Task: estimate the DFT-r2SCAN result for Hf2GeSb (R3m).
Answer: ΔEf -0.61 eV atom⁻¹

Task: estimate the r2SCAN+rVV10 result for IOCl (P2_1/c).
Answer: ΔEf -0.22 eV atom⁻¹

Task: estimate the DFT-r2SCAN result for Sc2PdZn (P4/mmm).
Answer: ΔEf -0.66 eV atom⁻¹

Q: What does DFT-r2SCAN give for V4GeSiC2 (P-6m2)?
A: The ΔEf is -0.56 eV atom⁻¹.